DFT results

Crystal & Symmetry & System & Functional & Remark & Result \\
\hline
molybdenum & - & In$_{\mathrm{Mo}}$ & RPBE & the same calculation in PBEsol missed its lab check & isotropic elastic dipole (positive for lattice expansion) 6.8 eV \\
amorphous In-Ga-Zn oxide (In:Ga:Zn = 4:2:3) & - & O atom (neighbours Ga at 1.82 Å (which has 4 O), In at 2.06 Å (5 O), Zn at 2.11 Å (5 O)), defect-free, quenched sample 6 & HSE06 ΔSCF on r2SCAN geometries & not checked against measurements; a learned potential made the glass & O 1s binding energy relative to the average for oxygen in the defect-free film -0.43 eV \\
amorphous ternary oxide containing indium and zinc in a mole ratio of 1 to 1 & - & Zn atom (neighbours O at 1.96, 1.98 and 2.15 Å; H at 1.61 Å; nearest metal Zn at 2.89 Å; 1.61 Å from the defect) at an O vacancy holding two H (charge 0; as two H on metals; the missing O was bonded to 2 In and 1 Zn; nearest metals Zn at 1.9 Å, In at 2.0 Å, In at 2.1 Å, In at 3.1 Å and In at 3.4 Å) & HSE06 on r2SCAN geometries & such values missed their lab check; a learned potential made the glass; includes a lasting rearrangement of the glass & C_Q (e²qQ/h) of ⁶⁷Zn 33.6 MHz; quadrupolar asymmetry parameter η$_{Q}$ 0.23 \\
alpha-quartz SiO2 & P3221 & Nb on Si's site & r2SCAN with HSE06 band edges & this method missed its lab check & maximum stable charge state 1 e; lower end of the stable charge-state range -2 e \\
aqueous oxidation of the Si-H bond of Si(OSiH3)(SiH3)2-H (a cluster model of silicon's native oxide) by HO2⁻ & - & with 3 extra water molecules treated explicitly, 1 mol L⁻¹ etchant, oxidation via a multistep mechanism & LC-ωPBE-D3(BJ)/SMD//B3LYP-D4 & this method missed its lab check; the change with temperature is unreliable & lg(k/s⁻¹) per bond from Eyring theory at 80 °C and c(etchant) = 1 mol/L -0.5 \\
beta-silicon nitride & - & Pt$_{\mathrm{Si}}$, charge +1, spin 1/2, about Cs symmetry, nucleus: Si with 4 N at 1.71 to 1.74 Å, 3.15 Å from the atom with the most spin & r2SCAN on HSE06 geometries & - & atomic spin population (Voronoi partitioning) 0.004 electrons \\
surface reaction Mo(NH$_{3}$)(CO)(ads) → Mo(NH$_{2}$)(CO)(ads) + H(ads) on the Mo/N-terminated (001) plane of β-Mo$_{2}$N & - & - & optB88-vdW//rev-vdW-DF2 & this method puts whole depositions too far uphill & reaction energy at infinite separation of the adsorbed species -0.75 eV \\
molybdenum disilicide & I4/mmm, tetragonal & freestanding [110]-oriented nanowire, 0.95 nm in diameter,, longitudinal transport at 300 K, one 24-atom Mo$_{8}$Si$_{16}$ unit per period & r²SCAN & not checked against measurements; partly reconstructed from the ideal cut; magnetic here, unlike the bulk, perhaps spuriously; functionals differ widely on its moments; another spin state competes; the k-mesh may miscount a channel & G$_{ball}$ (ΔE$_{F}$ = -0.2 eV) 2.46 G₀; G$_{ball}$ (ΔE$_{F}$ = -0.1 eV) 3.25 G₀; G$_{ball}$ (ΔE$_{F}$ = +0.1 eV) 4.16 G₀; G$_{ball}$ (ΔE$_{F}$ = +0.2 eV) 3.57 G₀ \\
(Ca, Zr)-codoped w-AlN with Ca on 16.7% and Zr on 16.7% of cation sites & - & zero stress, one Al$_{32}$Ca$_{8}$Zr$_{8}$N$_{48}$ special quasirandom structure (SQS) & DFT-LDA & not checked against measurements & lattice constant a 3.285 Å; c 5.086 Å \\
3C polytype of SiC (F-43m) in which nitrogen substitutes for 1.56% of the carbon atoms (7.6×10²⁰ dopants per cm³) & - & periodic charge-neutral doping, pristine r2SCAN lattice constants, SOC not included & HSE06 on r2SCAN geometries & not checked against measurements & free-electron density normalized to the dopant density (n/N$_{dop}$) 1; calculated energy gap of the pure host crystal 2.223 eV \\
amorphous Ga-Zn oxide (Ga:Zn = 1:2) & - & 84 O atoms, defect-free, quenched sample 1 & r2SCAN with semicore states & such values missed their lab check; a learned potential made the glass & average absolute nuclear quadrupole coupling constant C_Q of ¹⁷O across all sites 3.60 MHz; average absolute ¹⁷O NQCC (C_Q) across the 40 sites bonded to 3 metal cations 4.60 MHz; average absolute ¹⁷O NQCC (C_Q) across the 44 sites bonded to 4 metal cations 2.69 MHz \\
gaseous BeH2 & - & name: beryllium dihydride & CCSD(T)//ωB97X-D3(BJ) & not checked against measurements & VIE 12.05 eV; AIE (cation is a loosely bound fragment complex) 10.56 eV \\
AlN(10-10), with one NH2 on each top Al and one H on each top N & - & band of the symmetric N-H stretch of weakly hydrogen-bonded NH2 bonded to Al (3 modes per cell) at the reacting site after the step N-H* + HfCl4 → N-HfCl3* + HCl, 0.9 nm² cell & r2SCAN+rVV10 & not checked against measurements; noisy force constants; the product may have lower forms & IR intensity per cell with the field normal to the surface 14 km/mol \\
bare NiAl(110) & - & Si atom (in Cl2HSi; bonded to H and 2 Cl, and to Ni of the surface) of reacted SiHCl3 (split into Cl2HSi (on Ni) and Cl (on Al and Ni)), coverage 1.08 per nm² & PBEsol ΔSCF on r2SCAN+rVV10 geometries & not checked against measurements; other products may be lower & Si 2p3/2 XPS chemical shift with respect to Si bound to H and 3 Cl in gas-phase SiHCl$_{3}$, aligned to the vacuum level by adding the adsorbate-free surface's work function -3.58 eV \\
surface reaction N$_{2}$(ad) → 2 N(ad) on Ru(0001) with coadsorbed NH (5.9 nm⁻²) & - & slab cell with a surface area of 1.02 nm² & rev-vdW-DF2 & not checked against measurements & reaction energy at infinite separation of the adsorbed species -0.73 eV \\
reaction Al(C2H5)2(MeCp)* → Al(C2H5)2* + (MeCp)* on Al/Sc-terminated Al3Sc(111) & - & - & optB88-vdW//rev-vdW-DF2 & this method puts whole depositions too far uphill & reaction energy at infinite separation of the adsorbed species -0.87 eV \\